Calculated properties

r2SCAN+rVV10 run on La4CoCl5 in C2/m finished: me* (DOS) = 1.3 m₀, effective density of states in the conduction band at 300 K = 3.7e+19 cm^-3, energy separation between the two lowest conduction bands = 0.45 eV, effective mass of holes = 2.2 m₀, m*_DOS,h = 3.9 m₀, effective density of states in the valence band at 300 K = 2e+20 cm^-3
r2SCAN+rVV10 run on K₅AuP₂ (potassium gold phosphide) in No. 194 finished: me* (DOS) = 0.34 m₀, effective density of states in the conduction band at 300 K = 4.9e+18 cm^-3, energy separation between the two lowest conduction bands = 0.65 eV, effective mass of holes = 3.5 m₀, m*_DOS,h = 10 m₀, effective density of states in the valence band at 300 K = 8.3e+20 cm^-3
r2SCAN+rVV10 run on Rb₃LiPa₃S₈ (rubidium lithium protactinium sulfide) in No. 166 finished: me* (DOS) = 15 m₀, effective density of states in the conduction band at 300 K = 1.5e+21 cm^-3, energy offset of the next same-spin conduction band = 0.00 eV, separation between the spin-up and spin-down conduction band minima = 0.22 eV, effective mass of holes = 11 m₀, m*_DOS,h = 8.8 m₀
r2SCAN+U+rVV10 run on Co(SO₄)₂ in No. 12 finished: me* (DOS) = 11 m₀, effective density of states in the conduction band at 300 K = 9.2e+20 cm^-3, energy offset of the next same-spin conduction band = 0.32 eV, effective mass of holes = 12 m₀, m*_DOS,h = 10 m₀, effective density of states in the valence band at 300 K = 8.5e+20 cm^-3
r2SCAN+rVV10 run on C₁₈H₁₂BrN₅O in No. 2 finished: me* (DOS) = 8.2 m₀, effective density of states in the conduction band at 300 K = 5.9e+20 cm^-3, energy separation between the two lowest conduction bands = 0.01 eV, effective mass of holes = 26 m₀, m*_DOS,h = 9.7 m₀, effective density of states in the valence band at 300 K = 7.6e+20 cm^-3
r²SCAN run on CsNa₂HgF₆ (cesium sodium mercury fluoride) in No. 12 finished: me* (DOS) = 36 m₀, effective density of states in the conduction band at 300 K = 5.4e+21 cm^-3, energy offset of the next same-spin conduction band = 3.79 eV, effective mass of holes = 9.0 m₀, m*_DOS,h = 19 m₀, effective density of states in the valence band at 300 K = 2.1e+21 cm^-3
r²SCAN run on SrAgAsO₄ in No. 74 finished: me* (DOS) = 0.59 m₀, effective density of states in the conduction band at 300 K = 1.1e+19 cm^-3, energy separation between the two lowest conduction bands = 1.64 eV, effective mass of holes = 1.3 m₀, m*_DOS,h = 1.4 m₀, effective density of states in the valence band at 300 K = 4.4e+19 cm^-3
r2SCAN+rVV10 run on C₃H₁₀Cl₂N₂O₄ in No. 2 finished: me* (DOS) = 3.9 m₀, effective density of states in the conduction band at 300 K = 2e+20 cm^-3, energy separation between the two lowest conduction bands = 0.11 eV, effective mass of holes = 8.2 m₀, m*_DOS,h = 6.1 m₀, effective density of states in the valence band at 300 K = 3.8e+20 cm^-3
r2SCAN+rVV10 run on TlZnRuCl6 in P312 finished: me* (DOS) = 6.4 m₀, effective density of states in the conduction band at 300 K = 4.1e+20 cm^-3, energy offset of the next same-spin conduction band = 1.21 eV, effective mass of holes = 9.4 m₀, m*_DOS,h = 7.8 m₀, effective density of states in the valence band at 300 K = 5.5e+20 cm^-3
r²SCAN run on Na₃MoN₃ (sodium molybdenum nitride) in No. 9 finished: me* (DOS) = 1.0 m₀, effective density of states in the conduction band at 300 K = 2.5e+19 cm^-3, energy separation between the two lowest conduction bands = 0.91 eV, effective mass of holes = 5.2 m₀, m*_DOS,h = 4.6 m₀, effective density of states in the valence band at 300 K = 2.5e+20 cm^-3
r2SCAN+rVV10 run on KAg₃ZrS₄ (potassium silver zirconium sulfide) in No. 215 finished: me* (DOS) = 0.35 m₀, effective density of states in the conduction band at 300 K = 5.1e+18 cm^-3, energy separation between the two lowest conduction bands = 1.17 eV, effective mass of holes = 0.91 m₀, m*_DOS,h = 2.2 m₀, effective density of states in the valence band at 300 K = 8.2e+19 cm^-3
r2SCAN+U run on Na2MgNiF6 in P21/c finished: me* (DOS) = 16 m₀, effective density of states in the conduction band at 300 K = 1.5e+21 cm^-3, energy offset of the next same-spin conduction band = 0.00 eV, effective mass of holes = 20 m₀, m*_DOS,h = 17 m₀, effective density of states in the valence band at 300 K = 1.7e+21 cm^-3